## Zn2TaN3 [#36]
r2SCAN results
me*: 0.79 m0

## Ba2AsI [#166]
r2SCAN+rVV10 results
me*: 0.44 m0

## Sr3In2P4 [Pnnm]
r2SCAN+rVV10 results
me*: 0.22 m0

## GaGeS [#166]
r2SCAN+D4 results
me*: 0.18 m0

## Cu4TiTe4 [P-43m]
r2SCAN results
me*: 2.78 m0

## MgAl3Te4I [#156]
r2SCAN+rVV10, without spin-orbit coupling results
me*: 0.42 m0

## GeSiO3 [R-3]
r2SCAN results
me*: 1.11 m0

## CdTeO4 [#13]
r2SCAN results
me*: 0.27 m0